Computed values

[r²SCAN+rVV10] Ti substituted at Sc sites of the Al3Sc(111)/graphene bilayer coincidence interface, 1 solute atom/0.87 nm², supercell matching 3:16 surface cells, rotation θ = 30°, ε(graphene) = 1.8%, 1.8% (remark: not checked against measurements; an idealized interface, with no sites tried inside the graphene): segregation energy from a substitutional site in bulk Al3Sc (negative if bound) (most stable site) = -0.24 eV
[LAK on r²SCAN geometries] amorphous indium gallium zinc oxide with an atomic ratio of In:Ga:Zn = 5:1:3, O atom (bonded to 4 In; to 3 In without the defect; 3.42 Å from the defect) at an O vacancy holding one H (charge -1; as H on metal; the missing O was bonded to 4 In; nearest metals In at 1.7 Å, In at 1.8 Å, In at 2.2 Å, In at 2.4 Å and Zn at 3.2 Å) (remark: such values missed their lab check; a learned potential made the glass; it may ionize in a larger cell; metals trap two of the electrons, and in HSE06 such forms are almost never as stable as charge +1): quadrupole coupling C_Q of ¹⁷O = 2.88 MHz